DFT results

## Rh(CH2CHCH2)(CO)2 adsorbed on the mixed aluminum/rhodium-terminated (110) face of RhAl already covered with 7.9 hydrogen atoms per square nanometer, periodic surface cell of 1.01 square nanometres
rev-vdW-DF2 results
net Bader charge of the adsorbate: -0.62 e
work function change upon adsorption, ΔΦ: -0.50 eV
highest harmonic wavenumber of the adsorbate: 3119 1/cm

## free-standing (001) slab of monoclinic (P21/c) Hf0.5Zr0.5O2 with 6 cation layers, layered Hf/Zr ordering, 3 adsorbed H2O per face, 27 Å² surface cell
HSE06 on r²SCAN+rVV10 geometries results
remark: not checked against measurements; some molecules are loosely bound and turn easily; sensitive to the arrangement of H; the k-mesh can miss a band edge
bulk-based electron affinity of the surface with the higher vacuum level: 2.44 eV
electron affinity χ of the lower-E_vac face, referenced to the bulk conduction band minimum: 1.26 eV

## grain boundary diffusion of Ge in bcc Mo along the Σ5(310)[001] symmetric tilt boundary
RPBE results
remark: the same calculation in r2SCAN missed its lab check
segregation energy from the energetically most favorable site in bulk molybdenum (negative if exothermic): -0.56 eV

## interstitially incorporated In in amorphous HfO2, total charge +3, EF halfway between the band edges, sample mean over cells with the metal at each cell's lowest-energy site
r²SCAN+rVV10 on r²SCAN geometries results
remark: not checked against measurements; a learned potential made the glass; the glass settled further in some cells
formation energy in the In-rich limit (bulk In reference): 0.23 eV
insertion energy relative to an isolated In atom: -2.42 eV

## AlN (aluminum nitride), Si–Be complex (Si_Al–Be_Al), charge +1, spin 1/2, about Cs symmetry, nucleus: N with 3 Al at 1.89 Å, with the most spin
hybrid DFT (HSE06) results
nitrogen-14 hyperfine interaction tensor eigenvalue closest to zero: -13.7 MHz
principal component of A(¹⁴N) with the second-largest magnitude: -13.7 MHz
largest-magnitude principal value of the ¹⁴N hyperfine tensor: 92.5 MHz
core-polarization correction to the ¹⁴N Fermi-contact hyperfine coupling: -35.1 MHz

## baddeleyite (zirconium dioxide), Sc–Cl complex (Sc_Zr–Cl_O), charge -1, spin 1/2, on the O site with 3 Zr at a mean 2.09 Å, about C1 symmetry, nucleus: Zr with 7 O at 2.05 to 2.30 Å, 5.6 Å from the atom with the most spin
hybrid DFT (HSE06) results
remark: not checked against measurements
⁹¹Zr nuclear quadrupole coupling constant (NQCC): -25.8 MHz
EFG asymmetry (Vxx − Vyy)/Vzz: 0.28

## monoclinic hafnia (P2_1/c, No. 14), N–Zr complex (N_i–Zr_Hf), charge state +3
DFT (r2SCAN) results
q_Bader(O) for one atom 2.0 Å from the defect center: -1.27 e
QTAIM charge on one O atom 2.1 Å away from the defect center (3rd highest of the 3 different values there): -1.27 e
Bader atomic charge of a single oxygen atom located 2.1 Å from the centre of the defect, ranked 2nd highest by value of 3 types at that distance: -0.88 e
q_Bader(O) for one atom at 2.1 Å from the defect center (maximum over the 3 site types there): -0.82 e
Bader charge of one O atom 2.2 Å from the defect center (lower value of the 2 types at that distance): -1.33 e
Bader charge on a single O atom at 2.2 Å from the defect centre, the higher of 2 distinct values there: -0.88 e

## hydroxylated α-cristobalite SiO2(101) (single silanols, 4.9 OH/nm²), reaction O-WF5* + MeOH → O-WF4(OMe)* + HF (co-reactant's ligand exchange; following O-H* + WF6 → O-WF5* + HF; the grafted W is bonded to one O of the surface), computational cell spanning 1.63 nm^2
transition-state theory on RPBE//r²SCAN+rVV10 results
remark: r2SCAN+rVV10 missed its lab check on barriers
log10(k/s⁻¹) from the adsorbed state at 300 °C: -2.4
log10(k/s⁻¹) from the adsorbed state at 400 °C: -0.5